Calculated properties

DFT-PBEsol run on Cu₂₆Y (space group #225) finished: formation energy = 0.03 eV per atom
r²SCANh run on ordered Ga₀.₉₃₇₅Al₀.₀₆₂₅N (space group #156) finished: formation energy = -0.74 eV per atom
r²SCAN+rVV10 run on Au₂HfZn (space group #225) finished: formation energy = -0.46 eV per atom
DFT-r2SCAN run on In₂LiPt (space group #225) finished: formation energy = -0.59 eV per atom
r²SCAN+rVV10 run on LaRhSn₂ (space group #63) finished: formation energy = -0.86 eV per atom
r²SCAN+rVV10 run on BeB₂ (beryllium diboride) (space group #63) finished: formation energy = -0.11 eV per atom [experiment: BeB2 (phase not stated): formation enthalpy -15.5 kcal/mol (298 K)]
DFT-r2SCAN run on Tl3PO4 (space group P63) finished: formation energy = -1.68 eV per atom
DFT-HSE06 run on Na7Lu8AuS16 (space group Cm), no spin finished: formation energy = -1.92 eV per atom